O-site Cl dopant in a-InGaZnO4, charge -1, as a chloride ion, with two electrons trapped near it, with Cl bonded to In at 2.60 Å by r2SCAN meta-GGA (remark: a learned potential made the glass; the ion has left its site, so it's more like an interstitial near a neutral vacancy) → wavenumber of the highest harmonic normal mode of the defect in a frozen host 197 cm-1, q_Bader of that Cl -0.71 e